First-principles data

Crystal & System & Functional & Remark & Net Bader charge on the adsorbate [e] & Vacuum level shift on adsorption [eV] \\
\hline
HfCp2Me2 adsorbed on amorphous Al2O3 with 7.2 OH per nm² & coverage 0.90 per nm², intact & r2SCAN+rVV10 & one small patch, and a learned potential made the glass; the surface is metastable, as it has a lower form & 0.01 & 0.06 \\